First-principles data

| Compound | Space group | Case | Method | Result |
|---|---|---|---|---|
| Tm2Pd3In | P-3m1 | (11-20) surface | RPBE | E_ad of H using RPBE -0.35 eV |
| CaFe2B6 | Immm | spin-paired calculation | r2SCAN meta-GGA | ΔE_f -0.31 eV atom⁻¹ |